{"formula": "alpha-Al₂O₃", "case": "Ruᵢ, charge +1, spin 1/2, about Ci symmetry, nucleus: Al with 6 O at 1.84 to 1.97 Å, 3.67 Å from the atom with the most spin, mean of 2 alike", "xc": "PBEsol on HSE06 geometries", "remark": "the isotropic part lacks core polarization", "isotropic ²⁷Al HFCC [MHz]": 1.63, "²⁷Al dipolar hyperfine coupling b (A_∥ = a_iso + 2b) [MHz]": 0.39}
{"formula": "wurtzite AlN", "sg": "P63mc", "case": "Zr on Al's site next to a vacancy of Al, charge +1, spin 3/2, about Cs symmetry, nucleus: Al with 4 N at 1.87 to 1.88 Å, 1.88 Å from the atom with the most spin, mean of 2 alike", "xc": "r²SCAN on HSE06 geometries", "remark": "the ground state is unsure; the isotropic part lacks core polarization", "isotropic ²⁷Al HFCC [MHz]": -9.98, "²⁷Al dipolar hyperfine coupling b (A_∥ = a_iso + 2b) [MHz]": 0.28}